Calculated properties

| Crystal | Case | Theory | Remark | Share of the named motion in the band [%] |
|---|---|---|---|---|
| bare Ir(111) surface | band of the bend of CH bonded to two C and Ru (mixed with the C-C stretch of CH bonded to two C and Ru; the 3rd highest in wavenumber of 6 such; 2 modes per cell) at the reacting site after the step RuCp2 → Ru(C5H5)* + C5H5*, lateral cell size 1.0 nm² | r2SCAN+rVV10 | the product may have lower forms | 66 |
| bare Ru(0001) surface | band of the skeletal bend at C bonded to two C and O (mixed with the skeletal bend at CH bonded to two C and Ru; rock of CH3 bonded to C; the highest in wavenumber of 4 such; one mode per cell) at the reacting site after the step Cu(acac)2 → Cu(acac)* + acac*, lateral cell size 1.0 nm² | r2SCAN+rVV10 | the product may have lower forms | 41 |
| bare Mo(110) surface | band of the bend of CH bonded to two C and Mo (mixed with the in-plane vibration of H bonded to three Mo; the 2nd highest in wavenumber of 3 such; one mode per cell) at the reacting site after the step C5H5* → C5H4* + H* (earlier: Cp is adsorbed alone), lateral cell size 1.1 nm² | r2SCAN+rVV10 | the product may have lower forms | 37 |
| α-cristobalite SiO₂(101) surface with 4.9 single silanol groups per nm² | band of the skeletal bend at C bonded to three C and Ru (the 3rd highest in wavenumber of 4 such; 2 modes per cell) at the reacting site after the step O-H* + Ru(EtCp)(dmpd) → O-Ru(dmpd)* + EtCpH (dmpd = 2,4-dimethylpentadienyl), lateral cell size 1.6 nm² | r2SCAN+rVV10 | the product may have lower forms | 45 |
| bare W(110) surface | band of the umbrella of CH3 bonded to C (the higher in wavenumber of 2 such; one mode per cell) at the reacting site after the step Ru(dmbd)(CO)3 → Ru(dmbd)(CO)2* + CO* (dmbd = 2,3-dimethylbutadiene), lateral cell size 1.1 nm² | r2SCAN+rVV10 | the product may have lower forms | 75 |
| a-InGaZnO₄ terminated by OH at an areal density of 6.9 nm⁻² | band of the wag of SiH2 bonded to N and O (mixed with the scissor of SiH2 bonded to N and O; one mode per cell) at the reacting site before the step O-H* + O-SiH2(NEt2)* → (O)2SiH2* + HNEt2 (earlier: SiH2(NEt2)2 binds at O-H and loses NEt2 as HNEt2), lateral cell size 1.2 nm² | r2SCAN+rVV10 | one small patch, and a learned potential made the glass | 48 |
| β-Si₃N₄(0001) with NH₂ and NH coverages of 6.0 and 6.0 nm⁻² | band of the bend of NH bonded to two Si (mixed with the rock of BH2 bonded to B and N; the 3rd highest in wavenumber of 3 such; one mode per cell) at the reacting site after the step N-H* + B2H6 → N-B2H5* + H2, lateral cell size 1.5 nm² | r2SCAN+rVV10 | the product may have lower forms | 43 |
| hydroxylated MgO(111) with 13.1 bridging OH groups per nm² | band of the bend of OH bonded to three Mg (the higher in wavenumber of 2 such; 4 modes per cell) at the reacting site after the step O-H* + HfCl4 → O-HfCl3* + HCl, lateral cell size 0.9 nm² | r2SCAN+rVV10 | the product may have lower forms | 79 |